Al₃CoO₆ (R3) by r2SCAN+U → E_f -2.83 eV per atom
zinc-blende GeSi (F-43m) by r2SCAN+rVV10 → E_f 0.01 eV per atom
TaSn2 (Fddd) by r²SCAN → E_f 0.01 eV per atom
α-MgCl₂ (R3̄m) by r2SCAN+rVV10 → E_f -2.23 eV per atom; vs experiment: formation enthalpy = -153.28 kcal/mol, or -2.2156 eV/atom (chloromagnesite)
YTeSe₄ (Cmc2₁) by optB86b-vdW → E_f -0.69 eV per atom
InThPo (P3̄m1) by r²SCAN → E_f -0.72 eV per atom
Al₄CoTc (P4/mmm) by r²SCAN → E_f -0.43 eV per atom
LaThPbSb (Cmm2) by PBEsol → E_f -0.76 eV per atom
SrCsI₃ (Cmcm) by r2SCAN+rVV10 → E_f -1.91 eV per atom
TaCuO₃ (R3̄c) by r2SCAN+rVV10 → E_f -2.28 eV per atom
BeCsBN₂ (Pmc2₁) by r2SCAN+rVV10 → E_f -1.04 eV per atom
Ac₂SbI₂ (P3̄m1) by rev-vdW-DF2 → E_f -1.39 eV per atom
LaRbO₂ (R3̄m) by r2SCAN+rVV10 → E_f -2.89 eV per atom
WOS₂ (C222₁) by r2SCAN+D4 → E_f -0.92 eV per atom
NiNdSi₂ (Cmcm) by r²SCAN → E_f -0.85 eV per atom
vacancy-ordered double perovskite ZrRb₂I₆ (Fm3̄m) by r2SCAN+rVV10 → E_f -1.40 eV per atom